DFT results

Within HISS, Au₃SnBiSb in #63 (remark: doubtful: the cell and its end members may not have kept one structure) is found to have an energy of mixing from Au3SnSb2 and Au3SnBi2 in the I4/mmm structure of 3.958 meV/atom.